optB88-vdW//rev-vdW-DF2 predicts that the reaction CH2CHCHCH2O* + O* → CH2CHCCH2O* + OH* on Ru(10-15) (remark: the same calculation in rev-vdW-DF2 missed its lab check) has an E_act vs. separately adsorbed reactants of 2.02 eV.